TM run on InGa3PAs3 (Pmm2) (remark: doubtful: it includes the strain energy of another functional's geometry) finished: energy of formation = -0.26 eV per atom
DFT-LDA run on orthorhombic GaIn₅As₃Sb₃ (Pmm2) (remark: doubtful: it includes the strain energy of another functional's geometry) finished: energy of formation = -0.12 eV per atom
DFT (PBEsol) run on LaLu2Ni4Zn2 (C2/m) finished: energy of formation = -0.44 eV per atom
r2SCAN+rVV10 run on orthorhombic ZrPdCoSi₂ (F222) (remark: doubtful: it includes the strain energy of another functional's geometry) finished: energy of formation = -0.76 eV per atom
DFT-LDA run on tetragonal CoPbBaGe₂ (I4mm) finished: energy of formation = -0.36 eV per atom
RPA@r2SCAN run on WCu2Zn (P4/mmm) (remark: doubtful: it includes the strain energy of another functional's geometry) finished: energy of formation = 0.14 eV per atom
r2SCAN meta-GGA run on orthorhombic Al₄Ni₂IrRh (Pmm2) finished: energy of formation = -0.89 eV per atom
PET-OMat-S (machine-learned potential) run on tetragonal Pd₉Cr₂Zr (P4/mmm) finished: energy of formation = -0.34 eV per atom
r2SCAN+rVV10 run on trigonal In₂TaZr₃C₂ (P3m1) finished: energy of formation = -0.78 eV per atom
MACE-MPA-0 (machine-learned potential) run on RuCo4Ir3 (Pmmm) finished: energy of formation = 0.08 eV per atom
MACE-MPA-0 (machine-learned potential) run on tetragonal Bi₃PtRh₄La₂ (P-4m2) finished: energy of formation = -0.53 eV per atom
DFT-LDA run on cubic NbCoPb₂O₆ (Fm-3m) (remark: doubtful: it includes the strain energy of another functional's geometry) finished: energy of formation = -1.94 eV per atom
HSE06 hybrid DFT run on MgHfNi4 (F-43m) finished: energy of formation = -0.31 eV per atom
SevenNet-l3i5 (machine-learned potential) run on tetragonal SnIn₂Hf₅ (I4/mmm) finished: energy of formation = -0.20 eV per atom
DFT-LDA run on monoclinic TaLaSrBaO₆ (Cm) (remark: doubtful: it includes the strain energy of another functional's geometry) finished: energy of formation = -3.41 eV per atom
PET-OMAD-S (machine-learned potential) run on In4GaP2As3 (Cm) finished: energy of formation = -0.22 eV per atom
DFT (PBEsol) run on tetragonal NiCo₅MoTa (P4/mmm) finished: energy of formation = -0.18 eV per atom
DFT-LDA run on cubic AlBa₂SbO₆ (Fm-3m) (remark: doubtful: it includes the strain energy of another functional's geometry) finished: energy of formation = -2.83 eV per atom
WC run on monoclinic Bi₂Cu₂O₇ (C2/m) (remark: doubtful: it includes the strain energy of another functional's geometry) finished: energy of formation = -0.49 eV per atom
RPA@r2SCAN run on orthorhombic VLiNO (Pmmn) (remark: doubtful: it includes the strain energy of another functional's geometry) finished: energy of formation = -1.68 eV per atom
LAK run on orthorhombic NiPtZr₂ (Amm2) (remark: doubtful: it includes the strain energy of another functional's geometry) finished: energy of formation = -0.78 eV per atom
optB88-vdW run on monoclinic Bi₂Cu₄AuNi₅ (Cm) (remark: doubtful: it includes the strain energy of another functional's geometry) finished: energy of formation = 0.24 eV per atom
RPA@r2SCAN run on Ta2Re (I4/mmm) finished: energy of formation = -0.37 eV per atom
SevenNet-l3i5 (machine-learned potential) run on cubic PtCr₃ (Pm-3m) finished: energy of formation = 0.01 eV per atom
SCAN+rVV10 run on orthorhombic scandium diboride (Cmcm) (remark: doubtful: it includes the strain energy of another functional's geometry) finished: energy of formation = -0.39 eV per atom [experiment: ScB2 (AlB2 type, P6/mmm): formation enthalpy -307 kJ/mol (solution calorimetry)]
DFT (PBEsol) run on tetragonal Fe₃CrHf₄ (P4/mmm) finished: energy of formation = -0.23 eV per atom
WC run on orthorhombic MoVSi (Pnma) (remark: doubtful: it includes the strain energy of another functional's geometry) finished: energy of formation = -0.33 eV per atom
PET-MAD-S 1.6+D3(BJ) (machine-learned potential) run on monoclinic BiBaTe₂F (C2/m) finished: energy of formation = -1.82 eV per atom
DFT (PBEsol) run on hexagonal FeSc₆Se₂ (P-62m) finished: energy of formation = -0.81 eV per atom
LAK run on hexagonal AgCu₃ (P6₃/mmc) (remark: doubtful: it includes the strain energy of another functional's geometry) finished: energy of formation = 0.14 eV per atom
MS1 run on rhombohedral B₇P₂AsSb₄ (R3m) (remark: doubtful: it includes the strain energy of another functional's geometry) finished: energy of formation = 0.17 eV per atom
r2SCAN+rVV10 run on cubic SnCoMnHf (F-43m) finished: energy of formation = -0.16 eV per atom